DFT results

- BaBi3O4SeI (Pmn2_1, #31), gap: own, wavelength: 248, period: 100, width: 30, height: 150: r2SCAN with the gap of VASP's r2SCAN, with independent particles index of refraction of the film at 248 nm 2.57, film k at 248 nm 1.44
- ZnAs2 (P41212): r2SCAN magnetic moment per atom 0.00 μB per atom
- LiSc3O3N (Pm-3m, #221), wavelength: 633, thickness: 10: PBEsol polarization-dependent reflectance difference (633 nm) 0 points, average 400–700 nm optical absorption per particle volume for a small spherical nanoparticle in water 14.0 μm² per μm³, average 700–1350 nm optical absorption per particle volume for a small spherical nanoparticle in water 35.3 μm² per μm³, imaginary part of the interband dielectric function averaged over 800–2500 nm 1.3
- GdBiFe2O6 (110) (Pmn2_1, #31): r2SCAN surface energy σ 0.91 J/m2
- Zn4Ga5Al3O16 (Pmma): r2SCAN formation energy per atom -2.33 eV atom⁻¹
- ZnGa2GeN4 (I-42m, #121): r2SCAN blueshift of the highest-frequency Raman-active mode under 1% linear compression 28.0 1/cm
- Pb3Sn2 (Cmcm): r2SCAN volume per atom 30.3 Å3/atom
- Mg10N (P-3m1, #164): r2SCAN volume per atom 20.6 Å3/atom
- bismuth(III) oxide (C2/c, #15): r2SCAN+rVV10 magnetic moment per atom 0.00 μB per atom
- CsRbBi2 (P21): r2SCAN bulk modulus 11 GPa
- PbSnSe2 (P2_1/c, #14), temperature: 600, bands: hse06, carriers: electrons, doping: 19: phonons at Γ and the response to a field (r2SCAN+rVV10) total (electronic + ionic) dielectric constant passed to AMSET 38.3, effective polar-mode energy E_po 18 meV
- Na5C4S2 (Immm), (001) surface, another cut: r2SCAN surface energy σ 0.32 J/m2
- In7GaSe8 (0001) (R3m, #160): r2SCAN surface energy σ 0.03 J/m2
- (SF3)(BF4) (I-42m), (110) surface: r2SCAN VBM depth below vacuum 9.38 eV
- WMoTe2S2 (Pmc2_1, #26): r2SCAN+rVV10 formation energy per atom -0.51 eV atom⁻¹
- BaCu2SnTe4 (P3_121, #152), temperature: 600, bands: hse06, carriers: electrons, doping: 19: AMSET without the carriers' screening of phonons (r2SCAN's bands fitted to HSE06's, with spin-orbit coupling) S (AMSET, n_e = 10¹⁹ cm⁻³, T = 600 K) -397 μV/K, (S²σ)_max (n-type, T = 600 K, AMSET) 10.2 μW/(cm K²), maximum n-type power factor along the best axis at 600 K (AMSET) 12.2 μW/(cm K²), thermoelectric power factor (PF) anisotropy ratio, best/worst axis, with electron doping optimised for the best axis (AMSET, T = 600 K) 2.0, maximum figure of merit zT under electron doping at 600 K using an assumed lattice thermal conductivity 0.50